DFT results

According to r2SCAN, Ga6 In1 Zn2 (space group P4/mmm) has a L* of 96, an a* of 0.00, a b* of 0.00 and a C* value in CIELAB color space of 0.00.

According to r²SCAN+rVV10, Bi1 S3 Sb1 (space group Pnma) has a principal EFG component Vzz at the Bi site of 8.27 ×10²¹ V/m², an EFG asymmetry parameter η at the Bi site of 0.47, a Bi NQCC (absolute value) of 84.3 MHz, a position of the highest-frequency peak in the bismuth NQR spectrum of 13.8 MHz, a principal EFG component Vzz at the Sb site of -18.1 ×10²¹ V/m² and an EFG asymmetry parameter η at the Sb site of 0.13.

At the r²SCAN+rVV10 level, C10H14O5 (space group P-1) shows a mean atoms-in-molecules (AIM) charge on C of 0.39 e, a mean atoms-in-molecules (AIM) charge on H of 0.14 e and a mean atoms-in-molecules (AIM) charge on O of -1.18 e.

According to r2SCAN, B3 Co1 Mo1 (space group Cmcm) has a mean atoms-in-molecules (AIM) charge on Mo of 1.07 e, a mean atoms-in-molecules (AIM) charge on Co of 0.26 e and a mean atoms-in-molecules (AIM) charge on B of -0.44 e.

According to r2SCAN, Ag1 F10 Sr4 (space group R-3m) has a cell volume per atom of 16 Å3/atom.

According to r2SCAN, Ba3O2F (space group Immm) has an Im ε_inter at ħω = 3 eV of 0.15 and an Im ε_inter at ħω = 5 eV of 1.6.

At the r²SCAN+rVV10 level, scheelite-type NH4ReO4 (space group I4_1/a) shows a valence-band separation Ev1 − Ev2 of 0.00 eV.

At the r²SCAN shifted to the HSE06 gap level, Mg4 N4 Sn1 (space group P-1) shows a refractive index in the long-wavelength limit of 2.30, an optical dielectric constant of 5.27, a refractive index at 589 nm of 2.52, a birefringence in the long-wavelength limit of 0.108, a birefringence at a wavelength of 589 nm of 0.175 and a direct-transition absorption onset at α = 1 × 10⁴ cm⁻¹ of 1.82 eV.

According to r2SCAN, Au4 Mn1 Zr1 (space group P4/mmm) has an average interband dielectric loss factor ε″ over the 800–2500 nm band of 26.

At the r2SCAN level, Bi1 O6 Rh1 Sb1 (space group P-31c) shows a calculated SOC-corrected band gap of 0.00 eV.

According to r2SCAN, Ag1 Cd2 Ga1 O4 (space group I-42m) has an Im ε_inter at ħω = 3 eV of 1.6 and an Im ε_inter at ħω = 5 eV of 1.9.

According to HSE06, Ag1 Ce1 K1 S3 (space group Cmcm) has a calculated minimum direct energy gap of 2.10 eV, a calculated SOC-corrected band gap of 1.81 eV and a calculated smallest direct gap including spin–orbit coupling (SOC) of 1.95 eV.

At the r2SCAN level, Y6ScZn2 (space group C2/m) shows an Y 4d orbital occupancy per atom of 2.2, a DOS-weighted average of E − EF over occupied Y 4d states of -1.01 eV, a Sc 3d orbital occupancy per atom of 1.8, a DOS-weighted average of E − EF over occupied Sc 3d states of -1.00 eV, a Zn 3d orbital occupancy per atom of 9.9 and a DOS-weighted average of E − EF over occupied Zn 3d states of -7.09 eV.

At the r²SCAN+rVV10 level, Ag1 B2 Br8 Cs1 (space group P-3) shows a principal EFG component Vzz at the Cs site of 2.10 ×10²¹ V/m², an EFG asymmetry parameter η at the Cs site of 0.00, a Cs NQCC (absolute value) of 0.174 MHz, a position of the highest-frequency peak in the cesium NQR spectrum of 0.037 MHz, a principal EFG component Vzz at the Ag site of -0.72 ×10²¹ V/m² and an EFG asymmetry parameter η at the Ag site of 0.00.

According to r²SCAN+rVV10, As1 Ba2 Bi1 Ga1 (space group P2_1/m) has an elastic tensor component C46 of -2.7 GPa.

According to r²SCAN shifted to the HSE06 gap, Am1 Nb1 O4 (space group P2/c) has a refractive index in the long-wavelength limit of 2.13, an optical dielectric constant of 4.54, a refractive index at 589 nm of 2.18, a birefringence in the long-wavelength limit of 0.138, a birefringence at a wavelength of 589 nm of 0.149 and an Abbe number of 31.